First-principles data

the reaction CH3CH2C(O)CHCHCHCH* → CH3CH2C(O)CHCHCHC* + H* on Ru(0001) was studied in r2SCAN+rVV10//rev-vdW-DF2 (remark: not checked against measurements), where its reaction energy with each species adsorbed separately equals -0.38 eV.